## cubic boron monoarsenide [F-43m, #216], missing As atom (VAs)
r2SCAN with HSE06 band edges results
remark: further charges may be stable
(3−/2−) charge transition level above the VBM: 1.79 eV
(3−/2−) charge transition level below the CBM: 0.04 eV

## Ge2SiS4 [P21/c, #14], Ge-on-Si antisite (GeSi)
r2SCAN+rVV10 with HSE06 band edges results
(0/1+) charge transition level above the VBM: 0.18 eV
(0/1+) charge transition level below the CBM: 2.87 eV
(2−/0) charge transition level above the VBM: 2.05 eV
(2−/0) charge transition level below the CBM: 0.99 eV

## Cu2InGaS4 [I-4], interstitial H
r2SCAN with HSE06 band edges results
(1−/1+) charge transition level above the VBM: 1.25 eV
(1−/1+) charge transition level below the CBM: 0.42 eV

## Te2Se [P63mc, #186], I dopant on a Se site (ISe)
HSE06 results
(0/1+) charge transition level above the VBM: 0.80 eV
(0/1+) charge transition level below the CBM: 0.00 eV

## scheelite-type SrMoO4 [I41/a], Li on Sr's site
r2SCAN with HSE06 band edges results
(1−/0) charge transition level above the VBM: 1.10 eV
(1−/0) charge transition level below the CBM: 4.15 eV

## CsAs2Se3 [Pnma, #62], missing As atom (VAs), site 4c at 0.49 0.25 0.78
r2SCAN+rVV10 with HSE06 band edges results
(3−/1−) charge transition level above the VBM: 1.35 eV
(3−/1−) charge transition level below the CBM: 0.73 eV

## Bi2Si3O9 [P63/m, #176], missing O atom (VO), site 6h at 0.06 0.81 0.25
DD-RSH-CAM results
remark: further charges may be stable
(0/2+) charge transition level above the VBM: 3.49 eV
(0/2+) charge transition level below the CBM: 3.14 eV
(1−/0) charge transition level above the VBM: 5.98 eV
(1−/0) charge transition level below the CBM: 0.66 eV

## Si (elemental silicon), interstitial C adjacent to an In substitutional (C_i–In_Si)
r2SCAN results
(1−/0) charge transition level above the VBM: 0.44 eV

## YAG (yttrium aluminum garnet) [Ia-3d, #230], Ru dopant on an Y site (RuY)
DD-RSH-CAM results
(1−/0) charge transition level above the VBM: 4.59 eV
(1−/0) charge transition level below the CBM: 3.56 eV
(2−/1−) charge transition level above the VBM: 6.67 eV
(2−/1−) charge transition level below the CBM: 1.48 eV
(3−/2−) charge transition level above the VBM: 7.50 eV
(3−/2−) charge transition level below the CBM: 0.65 eV

## Ba2MgAs2 [Cmc21], La on Ba's site, site 4a at 0 0.04 0
HSE06 results
(0/1+) charge transition level above the VBM: 1.44 eV
(0/1+) charge transition level below the CBM: 0.02 eV

## W2Ag3Na3O6F6 [R-3, #148], N dopant on an O site (NO)
HSE06 results
(0/1+) charge transition level above the VBM: 0.37 eV
(0/1+) charge transition level below the CBM: 3.65 eV
(1−/0) charge transition level above the VBM: 1.23 eV
(1−/0) charge transition level below the CBM: 2.79 eV

## K2Si2O5 [Cc], O vacancy, site 4a at 0.4 0.08 0.22
HSE06 results
remark: further charges may be stable
(0/2+) charge transition level above the VBM: 3.07 eV
(0/2+) charge transition level below the CBM: 3.10 eV